DFT results

gas-phase reaction YCp3 + H2O → YCp2(OH) + CpH; transition-state theory on PBE0-D3(BJ) (remark: not checked against measurements; the saddle lies below the separated products; the barrier from the reactants' complex may be much higher); log10 of the rate per molecule in s⁻¹ under 100 Pa of the co-reactant (200 °C) 2.3; log10 of the rate per molecule in s⁻¹ under 100 Pa of the co-reactant (300 °C) 2.4; log10 of the rate per molecule in s⁻¹ under 100 Pa of the co-reactant (400 °C) 2.5